Calculated properties

r2SCAN gives AgAlO$_2$ (silver aluminate) [No. 12] a K$_0$ of 73 GPa.
PBEsol predicts that the Sc-Ti-Mn compound ScTi$_4$Mn$_2$ [No. 139] has a K$_0$ of 126 GPa.
r2SCAN predicts that BiNbO$_4$ (bismuth niobate) [No. 198] has a K$_0$ of 35 GPa.
r2SCAN predicts that ZrTi2C3 [P-3m1] has a K$_0$ of 247 GPa.
r²SCAN+rVV10 gives HoOCl (holmium oxychloride) [No. 59] a K$_0$ of 35 GPa.
r2SCAN predicts that B$_2$CO$_5$ [No. 36] has a K$_0$ of 181 GPa.
r²SCAN+U gives the copper beryllium oxide CuBe$_4$O$_5$ [No. 115] a K$_0$ of 212 GPa.
r²SCAN+D4 predicts that triclinic VWS8 [P1] has a K$_0$ of 25 GPa.